According to r2SCAN with semicore states, an O atom (bonded to 2 In and 1 Ga at 1.83 to 2.18 Å) in low-density a-InGaZnO$_{4}$ model with ρ = 5.24 g·cm⁻³ (quenched, defect-free, sample ID 5) (remark: such values missed their lab check; a learned potential made the glass) has a C_Q (e²qQ/h) of ¹⁷O of 5.75 MHz.